DFT results

When InTaS2 (P-6m2) is calculated with RPBE + Boltzmann transport with electron-phonon scattering (remark: the same calculation in r2SCAN missed its lab check on Hall coefficients for a constant mean free path; so anisotropic that a polycrystal's value can lie far from the mean; the phonons aren't converged), the ordinary R_H at 295 K (H ∥ a, low-field limit, negative if electron-like) is 3.56 ×10⁻¹⁰ m³/C, the low-field ordinary Hall coefficient R_H at 295 K for B ∥ c is -1.35 ×10⁻¹⁰ m³/C, the low-field ordinary Hall constant at 295 K, averaged over field directions (positive if hole-like) is 1.92 ×10⁻¹⁰ m³/C and the lattice-scattering-limited Hall mobility at 295 K based on averages over directions is 4.2 cm2/V·s.
We ran r2SCAN+SOC + Boltzmann transport with a constant mean free path on D019 Ir3W (r2SCAN structure) (remark: the same calculation in r2SCAN missed its lab check; a component's sign depends on the scattering that is assumed) and found that its ordinary R_H at 295 K (H ∥ a, low-field limit, negative if electron-like) is -1.03 ×10⁻¹⁰ m³/C, its low-field ordinary Hall coefficient R_H at 295 K for B ∥ c is 3.11 ×10⁻¹⁰ m³/C and its low-field ordinary Hall constant at 295 K, averaged over field directions (positive if hole-like) is 0.346 ×10⁻¹⁰ m³/C.
We ran PBEsol + Boltzmann transport with a constant relaxation time on CsCu4S3 (P4/mmm) (r2SCAN structure) (remark: the same calculation in r2SCAN missed its lab check on Hall coefficients for a constant mean free path; so anisotropic that a polycrystal's value can lie far from the mean) and found that its ordinary R_H at 295 K (H ∥ a, low-field limit, negative if electron-like) is 4.25 ×10⁻¹⁰ m³/C, its low-field ordinary Hall coefficient R_H at 295 K for B ∥ c is 5.42 ×10⁻¹⁰ m³/C and its low-field ordinary Hall constant at 295 K, averaged over field directions (positive if hole-like) is 4.64 ×10⁻¹⁰ m³/C.
We ran HSE06 + Boltzmann transport with a constant relaxation time on Ag5Sr (P6/mmm) (r2SCAN structure) (remark: the same calculation in r2SCAN missed its lab check on Hall coefficients for a constant mean free path) and found that its ordinary R_H at 295 K (H ∥ a, low-field limit, negative if electron-like) is -0.553 ×10⁻¹⁰ m³/C, its low-field ordinary Hall coefficient R_H at 295 K for B ∥ c is -2.61 ×10⁻¹⁰ m³/C and its low-field ordinary Hall constant at 295 K, averaged over field directions (positive if hole-like) is -1.24 ×10⁻¹⁰ m³/C.
When OsSiTi (Ima2) (r2SCAN structure, axes c < a < b) is calculated with HSE06 + Boltzmann transport with a constant relaxation time (remark: the same calculation in r2SCAN missed its lab check on Hall coefficients for a constant mean free path; a component's sign depends on the scattering that is assumed; so anisotropic that a polycrystal's value can lie far from the mean), the ordinary R_H at 295 K (H ∥ a, low-field limit, negative if electron-like) is -12.1 ×10⁻¹⁰ m³/C, the low-field ordinary Hall constant at 295 K for a field applied along the b direction (positive if hole-like) is 8.90 ×10⁻¹⁰ m³/C, the low-field ordinary Hall coefficient R_H at 295 K for B ∥ c is -2.19 ×10⁻¹⁰ m³/C and the low-field ordinary Hall constant at 295 K, averaged over field directions (positive if hole-like) is -1.79 ×10⁻¹⁰ m³/C.
We ran PBEsol + Boltzmann transport with a constant relaxation time on LaNiZn (P-62m) (r2SCAN structure) (remark: the same calculation in r2SCAN missed its lab check on Hall coefficients for a constant mean free path) and found that its ordinary R_H at 295 K (H ∥ a, low-field limit, negative if electron-like) is -2.26 ×10⁻¹⁰ m³/C, its low-field ordinary Hall coefficient R_H at 295 K for B ∥ c is 2.74 ×10⁻¹⁰ m³/C and its low-field ordinary Hall constant at 295 K, averaged over field directions (positive if hole-like) is -0.595 ×10⁻¹⁰ m³/C.
We ran LAK + Boltzmann transport with a constant mean free path on BaCd2 (Imma) (r2SCAN structure, axes a < b < c) (remark: the same calculation in r2SCAN missed its lab check; the mean Hall coefficient's sign depends on the scattering that is assumed) and found that its ordinary R_H at 295 K (H ∥ a, low-field limit, negative if electron-like) is -6.74 ×10⁻¹⁰ m³/C, its low-field ordinary Hall constant at 295 K for a field applied along the b direction (positive if hole-like) is 4.46 ×10⁻¹⁰ m³/C, its low-field ordinary Hall coefficient R_H at 295 K for B ∥ c is -12.0 ×10⁻¹⁰ m³/C and its low-field ordinary Hall constant at 295 K, averaged over field directions (positive if hole-like) is -4.76 ×10⁻¹⁰ m³/C.
We ran LAK + Boltzmann transport with a constant mean free path on PdSn4 (Ccce) (r2SCAN structure, axes c < a < b) (remark: the same calculation in r2SCAN missed its lab check; the mean Hall coefficient's sign depends on the scattering that is assumed) and found that its ordinary R_H at 295 K (H ∥ a, low-field limit, negative if electron-like) is -2.92 ×10⁻¹⁰ m³/C, its low-field ordinary Hall constant at 295 K for a field applied along the b direction (positive if hole-like) is 2.31 ×10⁻¹⁰ m³/C, its low-field ordinary Hall coefficient R_H at 295 K for B ∥ c is -1.45 ×10⁻¹⁰ m³/C and its low-field ordinary Hall constant at 295 K, averaged over field directions (positive if hole-like) is -0.686 ×10⁻¹⁰ m³/C.
When RhScSi2 (Pnma) (r2SCAN structure, axes b < a < c) is calculated with LAK + Boltzmann transport with a constant relaxation time (remark: the same calculation in r2SCAN missed its lab check on Hall coefficients for a constant mean free path; may not be converged; so anisotropic that a polycrystal's value can lie far from the mean), the ordinary R_H at 295 K (H ∥ a, low-field limit, negative if electron-like) is -0.578 ×10⁻¹⁰ m³/C, the low-field ordinary Hall constant at 295 K for a field applied along the b direction (positive if hole-like) is -4.00 ×10⁻¹⁰ m³/C, the low-field ordinary Hall coefficient R_H at 295 K for B ∥ c is 15.0 ×10⁻¹⁰ m³/C and the low-field ordinary Hall constant at 295 K, averaged over field directions (positive if hole-like) is 3.46 ×10⁻¹⁰ m³/C.
We ran HSE06 + Boltzmann transport with a constant relaxation time on Zr2Ni7 (C2/m) (r2SCAN structure, axes a < c < b) (remark: the same calculation in r2SCAN missed its lab check on Hall coefficients for a constant mean free path) and found that its low-field ordinary Hall constant at 295 K, averaged over field directions (positive if hole-like) is 1.59 ×10⁻¹⁰ m³/C.
We ran r2SCAN + Boltzmann transport with a constant mean free path on BaCu2P4 (Fddd) (r2SCAN structure, axes a < b < c) (remark: this method missed its lab check; the bands' parts of the mean Hall coefficient nearly cancel, so unequal scattering could change even its sign) and found that its ordinary R_H at 295 K (H ∥ a, low-field limit, negative if electron-like) is -7.93 ×10⁻¹⁰ m³/C, its low-field ordinary Hall constant at 295 K for a field applied along the b direction (positive if hole-like) is 7.18 ×10⁻¹⁰ m³/C, its low-field ordinary Hall coefficient R_H at 295 K for B ∥ c is 5.30 ×10⁻¹⁰ m³/C and its low-field ordinary Hall constant at 295 K, averaged over field directions (positive if hole-like) is 1.52 ×10⁻¹⁰ m³/C.
When AlGeY (Cmcm) (r2SCAN structure, axes a < c < b) is calculated with PBEsol + Boltzmann transport with a constant mean free path (remark: the same calculation in r2SCAN missed its lab check; a component's sign depends on the scattering that is assumed; so anisotropic that a polycrystal's value can lie far from the mean), the ordinary R_H at 295 K (H ∥ a, low-field limit, negative if electron-like) is 0.311 ×10⁻¹⁰ m³/C, the low-field ordinary Hall constant at 295 K for a field applied along the b direction (positive if hole-like) is 0.133 ×10⁻¹⁰ m³/C, the low-field ordinary Hall coefficient R_H at 295 K for B ∥ c is 11.4 ×10⁻¹⁰ m³/C and the low-field ordinary Hall constant at 295 K, averaged over field directions (positive if hole-like) is 3.93 ×10⁻¹⁰ m³/C.
We ran LAK + Boltzmann transport with a constant mean free path on CuLuSi (P63/mmc) (r2SCAN structure) (remark: the same calculation in r2SCAN missed its lab check; the mean Hall coefficient's sign depends on the scattering that is assumed) and found that its ordinary R_H at 295 K (H ∥ a, low-field limit, negative if electron-like) is -0.802 ×10⁻¹⁰ m³/C, its low-field ordinary Hall coefficient R_H at 295 K for B ∥ c is -5.78 ×10⁻¹⁰ m³/C and its low-field ordinary Hall constant at 295 K, averaged over field directions (positive if hole-like) is -2.46 ×10⁻¹⁰ m³/C.
When θ-CuGa2 (P4/mmm) (r2SCAN structure) is calculated with LAK + Boltzmann transport with a constant relaxation time (remark: the same calculation in r2SCAN missed its lab check on Hall coefficients for a constant mean free path; a component's sign depends on the scattering that is assumed), the ordinary R_H at 295 K (H ∥ a, low-field limit, negative if electron-like) is -0.440 ×10⁻¹⁰ m³/C, the low-field ordinary Hall coefficient R_H at 295 K for B ∥ c is 0.252 ×10⁻¹⁰ m³/C and the low-field ordinary Hall constant at 295 K, averaged over field directions (positive if hole-like) is -0.209 ×10⁻¹⁰ m³/C.
We ran HSE06 + Boltzmann transport with a constant relaxation time on RhSnZr (P-62c) (r2SCAN structure) (remark: the same calculation in r2SCAN missed its lab check on Hall coefficients for a constant mean free path; so anisotropic that a polycrystal's value can lie far from the mean) and found that its ordinary R_H at 295 K (H ∥ a, low-field limit, negative if electron-like) is -9.77 ×10⁻¹⁰ m³/C, its low-field ordinary Hall coefficient R_H at 295 K for B ∥ c is -4.69 ×10⁻¹⁰ m³/C and its low-field ordinary Hall constant at 295 K, averaged over field directions (positive if hole-like) is -8.07 ×10⁻¹⁰ m³/C.
We ran PBEsol + Boltzmann transport with a constant relaxation time on Al2Li3 (R-3m) (r2SCAN structure) (remark: the same calculation in r2SCAN missed its lab check on Hall coefficients for a constant mean free path) and found that its ordinary R_H at 295 K (H ∥ a, low-field limit, negative if electron-like) is 1.73 ×10⁻¹⁰ m³/C, its low-field ordinary Hall coefficient R_H at 295 K for B ∥ c is 4.76 ×10⁻¹⁰ m³/C and its low-field ordinary Hall constant at 295 K, averaged over field directions (positive if hole-like) is 2.74 ×10⁻¹⁰ m³/C.
We ran r2SCAN+SOC + Boltzmann transport with a constant mean free path on PdSr2 (Pnma) (r2SCAN structure, axes b < a < c) (remark: the same calculation in r2SCAN missed its lab check) and found that its ordinary R_H at 295 K (H ∥ a, low-field limit, negative if electron-like) is -3.40 ×10⁻¹⁰ m³/C, its low-field ordinary Hall constant at 295 K for a field applied along the b direction (positive if hole-like) is -4.93 ×10⁻¹⁰ m³/C, its low-field ordinary Hall coefficient R_H at 295 K for B ∥ c is -21.3 ×10⁻¹⁰ m³/C and its low-field ordinary Hall constant at 295 K, averaged over field directions (positive if hole-like) is -9.88 ×10⁻¹⁰ m³/C.
When YPd3S4 (Pm-3n) (r2SCAN structure) is calculated with LAK + Boltzmann transport with a constant mean free path (remark: the same calculation in r2SCAN missed its lab check; the mean Hall coefficient's sign depends on the scattering that is assumed), the weak-field ordinary Hall coefficient at 295 K is 1.23 ×10⁻¹⁰ m³/C.
We ran LAK + Boltzmann transport with a constant mean free path on MgNi6Si6 (P6/mmm) (r2SCAN structure) (remark: the same calculation in r2SCAN missed its lab check; a component's sign depends on the scattering that is assumed; so anisotropic that a polycrystal's value can lie far from the mean) and found that its ordinary R_H at 295 K (H ∥ a, low-field limit, negative if electron-like) is -1.81 ×10⁻¹⁰ m³/C, its low-field ordinary Hall coefficient R_H at 295 K for B ∥ c is -4.74 ×10⁻¹⁰ m³/C and its low-field ordinary Hall constant at 295 K, averaged over field directions (positive if hole-like) is -2.78 ×10⁻¹⁰ m³/C.
When As2CaPd2 (I4/mmm) (r2SCAN structure) is calculated with PBEsol + Boltzmann transport with a constant mean free path (remark: the same calculation in r2SCAN missed its lab check), the ordinary R_H at 295 K (H ∥ a, low-field limit, negative if electron-like) is -0.363 ×10⁻¹⁰ m³/C, the low-field ordinary Hall coefficient R_H at 295 K for B ∥ c is -0.604 ×10⁻¹⁰ m³/C and the low-field ordinary Hall constant at 295 K, averaged over field directions (positive if hole-like) is -0.444 ×10⁻¹⁰ m³/C.
When HfNi3 (P63/mmc) (r2SCAN structure) is calculated with PBEsol + Boltzmann transport with a constant relaxation time (remark: the same calculation in r2SCAN missed its lab check on Hall coefficients for a constant mean free path; the mean Hall coefficient's sign depends on the scattering that is assumed; so anisotropic that a polycrystal's value can lie far from the mean), the ordinary R_H at 295 K (H ∥ a, low-field limit, negative if electron-like) is 22.1 ×10⁻¹⁰ m³/C, the low-field ordinary Hall coefficient R_H at 295 K for B ∥ c is 45.0 ×10⁻¹⁰ m³/C and the low-field ordinary Hall constant at 295 K, averaged over field directions (positive if hole-like) is 29.7 ×10⁻¹⁰ m³/C.
We ran r2SCAN+SOC + Boltzmann transport with a constant mean free path on ScAuGe (P63mc) (r2SCAN structure) (remark: the same calculation in r2SCAN missed its lab check; its Fermi surface is small, so slight doping could change this greatly; a component's sign depends on the scattering that is assumed) and found that its ordinary R_H at 295 K (H ∥ a, low-field limit, negative if electron-like) is -27.6 ×10⁻¹⁰ m³/C, its low-field ordinary Hall coefficient R_H at 295 K for B ∥ c is 164 ×10⁻¹⁰ m³/C and its low-field ordinary Hall constant at 295 K, averaged over field directions (positive if hole-like) is 36.2 ×10⁻¹⁰ m³/C.
When Ta5GeB2 (I4/mcm) (r2SCAN structure) is calculated with LAK + Boltzmann transport with a constant mean free path (remark: the same calculation in r2SCAN missed its lab check), the ordinary R_H at 295 K (H ∥ a, low-field limit, negative if electron-like) is 4.51 ×10⁻¹⁰ m³/C, the low-field ordinary Hall coefficient R_H at 295 K for B ∥ c is 4.51 ×10⁻¹⁰ m³/C and the low-field ordinary Hall constant at 295 K, averaged over field directions (positive if hole-like) is 4.51 ×10⁻¹⁰ m³/C.
We ran r2SCAN+SOC + Boltzmann transport with a constant relaxation time on MgRu2Sc3 (P4/mmm) (r2SCAN structure) (remark: the same calculation in r2SCAN missed its lab check on Hall coefficients for a constant mean free path) and found that its ordinary R_H at 295 K (H ∥ a, low-field limit, negative if electron-like) is 2.58 ×10⁻¹⁰ m³/C, its low-field ordinary Hall coefficient R_H at 295 K for B ∥ c is -0.070 ×10⁻¹⁰ m³/C and its low-field ordinary Hall constant at 295 K, averaged over field directions (positive if hole-like) is 1.70 ×10⁻¹⁰ m³/C.